HfIn₂Br₆ (space group P3̄, No. 147) | an independent-particle absorption spectrum (r²SCAN+rVV10, shifted to HSE06's gap) | Δn(589 nm) 0.109 | n at 589 nm 2.31 | calculated energy of the absorption threshold above the fundamental gap 0.39 eV
TaNbO5 (space group I4/mmm) | an independent-particle absorption spectrum (r²SCAN, shifted to HSE06's gap) | Δn(589 nm) 0.016 | n at 589 nm 2.16 | calculated energy of the absorption threshold above the fundamental gap 1.59 eV
CsF3 (space group R-3m) | an independent-particle absorption spectrum (r²SCAN, shifted to HSE06's gap) | Δn(589 nm) 1.175 | n at 589 nm 1.90 | calculated energy of the absorption threshold above the fundamental gap 0.17 eV
NbCa₃LiN₄ (space group I4₁/a, No. 88) | an independent-particle absorption spectrum (r²SCAN, shifted to HSE06's gap) | Δn(589 nm) 0.100 | n at 589 nm 2.37 | calculated energy of the absorption threshold above the fundamental gap 0.31 eV
LiSr4B3N6 (space group Im-3m) | an independent-particle absorption spectrum (r²SCAN, shifted to HSE06's gap) | Δn(589 nm) 0.000 | n at 589 nm 2.03 | calculated energy of the absorption threshold above the fundamental gap 1.31 eV
Al₁₂Sr₈O₂₁Te₂ (space group Cm, No. 8) | an independent-particle absorption spectrum (r²SCAN, shifted to HSE06's gap) | Δn(589 nm) 0.058 | n at 589 nm 1.88 | calculated energy of the absorption threshold above the fundamental gap 0.01 eV
cubic Rb₂Te | an independent-particle absorption spectrum (r²SCAN, shifted to HSE06's gap) | Δn(589 nm) 0.000 | n at 589 nm 1.98 | calculated energy of the absorption threshold above the fundamental gap 0.20 eV
Ta₂Be₂MgN₄ (space group R3̄m, No. 166) | an independent-particle absorption spectrum (r²SCAN+rVV10, shifted to HSE06's gap) | Δn(589 nm) 0.671 | n at 589 nm 3.46 | calculated energy of the absorption threshold above the fundamental gap 0.35 eV